Within HSE06, Co on Hf's site in monoclinic HfO2 (P21/c) (charge +1, spin 1, about C1 symmetry, nucleus: Hf with 7 O at 2.03 to 2.37 Å, 4.1 Å from the atom with the most spin) (remark: hardly checked against measurements for such a metal; a lower, rearranged state exists; the ground state is unsure; the isotropic part lacks core polarization) is found to have a ¹⁷⁷Hf isotropic hyperfine parameter a_iso of -5.78 MHz and an axial part (A∥ − A_iso)/2 of the ¹⁷⁷Hf hyperfine tensor of -0.36 MHz.